First-principles data

Q: What does r2SCAN+rVV10 give for Ge(100)-(2×1), with one Cl on each dimer atom, after replacing 3.1 Cl per nm² by F (1.28 nm² cell) (remark: this method missed its lab check on level shifts)?
A: The shift of the vacuum level from the unmodified surface (against the potential deep in the slab) is 0.32 eV.

Q: What does RPBE//r2SCAN+rVV10 give for initially bare amorphous-phase Al$_{2}$O$_{3}$ with 5.4 × 10¹⁴ S atoms/cm² incorporated in place of O (1.11 nm² supercell) (remark: a rebuilt layer, which a real surface needn't reach; one patch of a glass that a learned potential made)?
A: The shift of the vacuum level from the unmodified surface (against the potential deep in the slab) is 1.20 eV.